Simulation summary

According to r²SCAN, IrFeKP₂ (I4̄m2) has an electronic density of states at the Fermi level N(E_F) of 0.047 per eV per atom.

According to r²SCAN, TlPd₆Ti (P4/mmm) has an electronic density of states at the Fermi level N(E_F) of 0.31 per eV per atom.

According to r²SCAN, MnBa₃N₄ (Pbca) has an electronic density of states at the Fermi level N(E_F) of 0.47 per eV per atom.

At the r²SCAN level, TaFe4Ru (F-43m) shows an electronic density of states at the Fermi level N(E_F) of 0.77 per eV per atom.

According to r2SCAN+rVV10, SnLa₅Sb₄ (I4/m) has an electronic density of states at the Fermi level N(E_F) of 0.49 per eV per atom.

At the r²SCAN level, TaZrHf₂N₄ (P2/m) shows an electronic density of states at the Fermi level N(E_F) of 0.34 per eV per atom.

According to r²SCAN, GaMg₄Ba₅ (P4/mmm) has an electronic density of states at the Fermi level N(E_F) of 0.75 per eV per atom.

At the r2SCAN+U level, NaNiC₂O₆ (R3̄) shows an electronic density of states at the Fermi level N(E_F) of 0.17 per eV per atom.